Calculated properties

SnSSe, neutral selenium antisite on the tin site (Se_Sn) in a sheet, biaxial strain ε∥ = +2.4%, cell size 36 atoms, pure-element references | DFT-PBEsol | defect formation enthalpy ΔHf: 1.71 eV
monoclinic Ga₂BP₃ (space group #9), neutral phosphorus monovacancy (V_P) (site 3 of 3), 36-atom supercell, referenced to the pure elements | DFT-r2SCAN (remark: doubtful: it includes the strain energy of another functional's geometry) | defect formation enthalpy ΔHf: 3.83 eV
triclinic InAl₂Sb₃ (space group #1), neutral indium monovacancy (V_In) (site 1 of 2), 24-atom supercell, referenced to the pure elements | DFT-PBE (remark: doubtful) | defect formation enthalpy ΔHf: 2.31 eV
Ti3CN2 (space group P-3m1), neutral B interstitial, 24-atom cell, from the pure elements | DFT-PBE (remark: doubtful: it includes the strain energy of another functional's geometry) | defect formation enthalpy ΔHf: 3.27 eV